Simulation summary

RuCo5Ni in Cm, (010) surface, 3.8 Å film by DFT (PBE) => density of states within about 0.2 eV of the Fermi energy 1.567 states/eV per atom, spin polarization near E$_F$ -61.22 %, maximum local spin moment 1.963 μB
TiGeSi in F222, #22, substitutional As on the Si site (As$_\text{Si}$), 1 in 12 by DFT (r2SCAN) => energy of substitution -0.17 eV
CdZn$_5$ in P$\bar{6}$m2, #187, substitutional Al on the Zn site (Al$_\text{Zn}$) (site 3 of 3), 1 in 20 by DFT (PBE) => density of states within about 0.4 eV of the Fermi energy 0.310 states/eV per atom
PtCu$_3$ in P2/m, #10 by rev-vdW-DF2 => density of states within about 0.2 eV of the Fermi energy 0.343 states/eV per atom
cubic BaSi2 in P4132 by hybrid DFT (HSE06) => theoretical max. energy gap near E$_F$ 0.430 eV, theoretical E$_{gap}$ (HOMO-LUMO) 0.430 eV; vs experiment: BaSi2 (orthorhombic BaSi2 type, Pnma): band gap = 1.3 eV (300 K, indirect)
ordered GeS$_{0.5}$Se$_{0.5}$ in Pmn2$_1$, #31, substitutional I on the S site (I$_\text{S}$), 1 in 8 by r2SCAN+rVV10 (remark: doubtful: it includes the strain energy of another functional's geometry) => energy of substitution 1.29 eV
CoCuAl in F$\bar{4}$3m, #216, (110)-oriented surface, 9.8 Å film by DFT (PBEsol) (remark: doubtful: the cells may differ in a second way, such as a distortion that only some of them made, so their differences needn't come from the stated change) => electron work function 3.93 eV
NiPS in P213 by DFT (LDA) => density of states within about 0.4 eV of the Fermi energy 0.519 states/eV per atom